Calculated properties

compound  space group  system  functional  remark  result
a-SiO2 with 2.1 OSiMe3/nm² and 2.1 OH/nm²  -  etch step (*O)3Si(OH) + HCl(g) → (*O)3SiCl + H2O(g) (HCl replacing OH), initial coordination shell of the reacting Si: 4 O at 1.60, 1.61, 1.62 and 1.65 Å, scissile bond 1.62 Å, supercell area 1.45 nm²  r2SCAN+rVV10  one patch of a glass that a learned potential made; one site of one small amorphous model  equilibrium length of the product's new Si-Cl bond 2.03 Å
VN  P-6m2  Ga migration by the interstitial mechanism  r2SCAN  not checked against measurements  migration barrier in all three dimensions 1.82 eV; solution energy at the highest saddle point, relative to bulk Ga 12.57 eV
gaseous Cr(CO)4(NCMe)  -  name: (acetonitrile)tetracarbonylchromium  binary-encounter-Bethe (BEB) theory on Hartree-Fock orbitals with an ωB97M-V threshold  not checked against measurements; its ionization threshold is unsure  electron-impact ionisation rate coefficient for Maxwellian electrons at kT = 2 eV 1.1e-15 m³/s; electron-impact ionisation rate coefficient for Maxwellian electrons at kT = 3 eV 5.5e-15 m³/s; electron-impact ionisation rate coefficient for Maxwellian electrons at kT = 5 eV 2.6e-14 m³/s; electron-impact ionisation rate coefficient for Maxwellian electrons at kT = 10 eV 1.3e-13 m³/s
In-Ga-O in the amorphous phase (In:Ga at. ratio 2:1)  -  O atom (bonded to 3 In and 1 Ga; 2.76 Å from the defect) at an O vacancy (charge 0; the missing O was bonded to 1 In and 2 Ga; nearest metals Ga at 1.7 Å, Ga at 2.0 Å, In at 2.4 Å, In at 2.9 Å and Ga at 3.7 Å)  r2SCAN  not checked against measurements; a learned potential made the glass; it may ionize in a larger cell; with the core hole its sign may differ  initial-state ΔBE(O 1s) vs. the O mean in the defect-free film 0.94 eV; O 1s binding energy shift in the initial-state approximation, relative to the same atom without the defect 0.36 eV
AlH(CH3)2* → AlH(CH3)* + CH3* on Cl-precovered, Al-terminated Al3Ti(110) (10.0 Cl/nm²)  -  lateral cell area: 1.4 nm²  r2SCAN+rVV10//rev-vdW-DF2  the same calculation in rev-vdW-DF2 missed its lab check on clean surfaces' barriers; the surface itself rearranges; an adsorbed state may be short-lived; the layer has a lower arrangement that the search missed; may include a further rebuilding of the surface; only an estimate, as no saddle converged; the top lies below the separated reactants or products  activation energy from the adsorbed reactant 1.07 eV
gaseous In(vinyl)  -  name: vinylindium  G0W0@ωB97X-D3(BJ)//ωB97X-D3(BJ)  not checked against measurements  negative of the energy of occupied level 2 relative to vacuum, counted from the highest, degenerate levels grouped 9.9 eV; negative of the energy of occupied level 3 relative to vacuum, counted from the highest, degenerate levels grouped 11.7 eV; negative of the energy of occupied level 4 relative to vacuum, counted from the highest, degenerate levels grouped 13.5 eV; negative of the energy of occupied level 5 relative to vacuum, counted from the highest, degenerate levels grouped 15.3 eV; negative of the energy of occupied level 6 relative to vacuum, counted from the highest, degenerate levels grouped 18.3 eV; negative of the energy of occupied level 7 relative to vacuum, counted from the highest, degenerate levels grouped 23.5 eV
dangling bond on a silicon atom with two Si and one O nearest neighbors, in the vicinity of the HfSiO4/Si(001) interface  -  0.7 Å into the Si from interface 1, the upper (001) face of Si against HfSiO4, total charge 0, reaction: Si• + HF → Si-F + H  LC-ωPBE + transition-state theory with a kT/h prefactor  one path at one site in one model; the released atom ends up bonded, not free; not checked against measurements  base-10 logarithm of the zero-point-corrected forward rate in s⁻¹ at 125 °C -2.9; base-10 logarithm of the zero-point-corrected forward rate in s⁻¹ at 400 °C 3.8; log10(k_reverse [s⁻¹]) at 125 °C, incl. ZPE -15.1; log10(k_reverse [s⁻¹]) at 400 °C, incl. ZPE -3.5
clean iridium (111) surface  -  ordered monolayer of the phosphonic acid C6H6F9O3P (R-PO(OH)2 → RPO3H* + ½ H2, R = 1H,1H,2H,2H-perfluorohexyl), packing density 3.14 molecules/nm², 2 per supercell  rev-vdW-DF2  not checked against measurements  work function of the bare surface 5.79 eV
isolated Pt adatom on strained Al(111) (in-plane ε_xx = ε_yy = −1.5%)  -  -  RPBE  the same calculation in r2SCAN+rVV10 missed its lab check on metal adatoms  ΔE_ads from the free atom (negative = exothermic) -5.571 eV
Ta  Im-3m  Pd on Ta's site at the 1/2⟨111⟩ screw dislocation, Burgers vector 1/2⟨111⟩, line along ⟨111⟩, one defect per 8.5 Å of line  PBEsol  the same calculation in r2SCAN missed its lab check; only the best place tried, as it's hardly bound or is repelled  E_b to the dislocation, positive if attractive -0.07 eV
bare monoclinic HfO2(-111)  -  reaction AlCl3 → AlCl2* + Cl* (dissociative adsorption), lateral cell size 1.31 nm²  r2SCAN+rVV10  the saddle covers only a later part of the step; charges from the smooth valence density  Bader charge summed over the atoms from the gas phase, transition state 0.16 e
FeSi-type RuSi  -  interstitial Pt atom, μ_i = μ_i(pure element) for every species  HSE06  an unsure finite-size correction; a lower state may be missing; a hybrid suits this metal reservoir poorly; not checked against measurements  ΔH_f (E_F = E_VBM + E_g/2) 5.26 eV; defect charge state q (E_F at midgap) -1 e; formation energy in the +1 charge state with the Fermi level at the valence band maximum 5.14 eV; formation energy in the 0 charge state with the Fermi level at the valence band maximum 5.27 eV; formation energy in the -1 charge state with the Fermi level at the valence band maximum 5.63 eV; formation energy in the -2 charge state with the Fermi level at the valence band maximum 6.10 eV